First-principles data

Compound  Space group  System  Method  Remark  Energy of formation [eV]
Ca₃Pt₆PdB₂  C2/m  neutral Ca-site vacancy (20-fold site), relative to the pure elements, supercell of 36 atoms  r2SCAN+SOC  doubtful: it includes the strain energy of another functional's geometry  3.02